DFT results

| Compound | Space group | System | Functional | Volume per atom [Å3/atom] |
|---|---|---|---|---|
| MgCd2SeTe2 | No. 8 | at 2 GPa | r²SCAN-L | 31.1 |
| Al2B3N5 | No. 119 | at 5 GPa | HSE06 | 7.4 |